Simulation summary

formula	symmetry	theory	remark	energy of mixing from RuRh2Ga3 and RuRh2In3 in the P4/mmm structure [meV/atom]
tetragonal GaIn2Rh2Ru	I4/mmm	LDA	doubtful: it includes the strain energy of another functional's geometry	41.14